First-principles data

Pb3SnTe4 (C2/m, #12) (-0.5% isotropic strain within the (001) plane) was studied in CHGNet 0.3.0 (machine-learned potential), where its V/N equals 34.7 Å^3/atom.
PbCN2 (P6_3/mmc, #194) was studied in r2SCAN, where its theoretical minimum direct band gap equals 2.354 eV.